Computed values

RaMg₂S₃ in Immm by DFT-HSE06 => volume 23.8 Å³/atom
Rh₂Al₂Ge in P-3m1 by HISS => volume 15.0 Å³/atom
BaIrPtS4O2 in C2 by DFT-PBEsol => volume 20.0 Å³/atom
Mg₃Y₃Ir₂Au in P-62m by PET-MAD-S 1.6 (machine-learned potential) => volume 21.0 Å³/atom